Calculated properties

1. MgAg2Ga5 (space group Pbam): DFT-r2SCAN absorption cross section per unit volume of a small sphere in water from 400 to 700 nm 6.9 μm²/μm³, absorption cross section per unit volume of a small sphere in water from 700 to 1350 nm 1.8 μm²/μm³
2. RaPbI4 (space group C2/m): r²SCAN+rVV10 shifted to the HSE06 gap static index of refraction (electronic only) 2.12, optical dielectric constant 4.49, refractive index at a wavelength of 589 nm 2.23, birefringence Δn at long wavelengths 0.076, birefringence value (Δn) at λ = 589 nm 0.095, Abbe number (ν_d) 13
3. Sc4CoRh2Ga (space group R-3m): DFT-r2SCAN nearest-neighbour Sc–Co distance 2.72 angstrom, nearest-neighbour Sc–Rh distance 2.74 angstrom, nearest-neighbour Sc–Ga distance 2.83 angstrom
4. methylammonium hexafluorosilicate (space group Pnnm): DFT-HSE06 calculated minimum direct band gap 9.38 eV, calculated SOC-corrected band gap 9.29 eV
5. LaNi2GaP (space group P4/nmm): DFT-r2SCAN gallium 4s occupation number per atom 1.1, Ga 4s-band center vs. E_F (occupied states) -6.50 eV, gallium 4p occupation number per atom 2.3, Ga 4p-band center vs. E_F (occupied states) -3.06 eV, phosphorus 3p occupation number per atom 3.8, P 3p-band center vs. E_F (occupied states) -4.14 eV
6. ThPdIn (space group P-62m): DFT-r2SCAN absorption cross section per unit volume of a small sphere in water from 400 to 700 nm 17 μm²/μm³, absorption cross section per unit volume of a small sphere in water from 700 to 1350 nm 4.1 μm²/μm³
7. LaPd2BiSb (space group P4/nmm): DFT-r2SCAN La-5d N(E_F) per eV per La atom 0.61, La-4f N(E_F) per eV per La atom 0.12, Pd-4d N(E_F) per eV per Pd atom 0.30, Bi-6s N(E_F) per eV per Bi atom 0.066, Bi-6p N(E_F) per eV per Bi atom 0.42, Sb-5s N(E_F) per eV per Sb atom 0.023
8. Ni7PdSi8 (space group P-1): DFT-r2SCAN Ni-3d N(E_F) per eV per Ni atom 0.28, Pd-4d N(E_F) per eV per Pd atom 0.12, Si-3p N(E_F) per eV per Si atom 0.19